Simulation summary

Within r²SCAN, an Al vacancy close to the SiO2/Al0.25Ga0.75N interface for the two polar orientations of Al0.25Ga0.75N (d = 5.9 Å from interface 1 on the Al0.25Ga0.75N side, metal-polar Al0.25Ga0.75N (0001) contacting SiO2, 4×N coordination) (remark: one site in one model; the defect moves or rebonds away from this site; not converged with the cell's size; an unsure charge correction; a broken-symmetry spin state; the same calculation in HSE06 missed its lab check) is found to have a (+3/0) charge transition level above the VBM of Al0.25Ga0.75N of 0.27 eV.

Within TASK, the N_O defect near the Al2O3-on-Al0.25Ga0.75N(0001) interface (Al0.25Ga0.75N(0001)/a-Al2O3, Ga face, interface 1, 4.7 Å into a-Al2O3, site coordinated by 3 Al) (remark: one site in one model; one charge is only metastable; the glass itself may hold the carrier; includes a wider rearrangement of the stack; the same calculation in HSE06 missed its lab check) is found to have a (+3/+2) charge transition level above the VBM of Al0.25Ga0.75N of -0.91 eV and a (+1/0) charge transition level above the VBM of Al0.25Ga0.75N of -0.26 eV.

a •N≡Ga2Al dangling bond with an added F, near the interface of Si3N4 on polar-face Al0.25Ga0.75N (N-face Al0.25Ga0.75N(000-1)/Si3N4, interface no. 2, 1.1 Å on the Al0.25Ga0.75N side) was studied in HISS (remark: one site in one model; a metastable level in HSE06; a lower structure may be missing; the carrier is trapped on other atoms nearby; the same calculation in HSE06 missed its lab check), where its (+1/0) charge transition level above the VBM of Al0.25Ga0.75N equals 1.67 eV.